DFT results

When orthorhombic TaMo2ReS8 in Pmm2 (-0.5% biaxial strain in the (010) plane) is calculated with r2SCAN+D3(BJ), the lattice constant a is 3.166 Å, the b-axis lattice constant is 12.38 Å, the unit cell dimension c is 5.487 Å, the mass per unit volume is 6.295 g/cm^3, the avg. NN distance r$_{NN}$ is 2.397 Å and the d$_{min}$(S–first shell) is 2.389 Å.
We ran PBE on Ti$_3$CN$_2$ in #11 and found that its lattice constant a is 5.242 Å, its b-axis lattice constant is 3.021 Å, its unit cell dimension c is 7.403 Å, its mass per unit volume is 5.202 g/cm^3, its avg. NN distance r$_{NN}$ is 2.122 Å and its β (conventional cell) is 90.00 deg.